Calculated properties

compound & space group & case & theory & remark & result \\
\hline
(2×1)-reconstructed Ge(100) surface with each dimer atom capped by a single H & - & etch step (*Ge)2(*GeH)Ge(CH3) + H2O(g) → (*Ge)2Ge(CH3)(OH) + *GeH2 (H2O breaking the Ge-Ge dimer bond), 1.28 nm² slab model & HSE06-D3(BJ)//r2SCAN+rVV10 & not checked against measurements & initial-state adsorption energy E$_{ad}$ (negative for binding) -0.19 eV; reaction energy from separated reactants to product 0.17 eV \\
4H-SiC & P6$_3$mc & B–Mg defect pair (B$_{\mathrm{C}}$–Mg$_{\mathrm{Si}}$), at the h site of Si and the k site of C, spin moment 1 μB in charge state 0 and 0 μB in charge state -1 & DD-r2SCAN & one charge is never the lowest (negative U); such values missed their lab check & photoluminescence linewidth at 0 K for recombination of a conduction-band electron with the defect in charge state 0 0.41 eV; emission FWHM at 0 K for hole capture in charge state -1 0.31 eV \\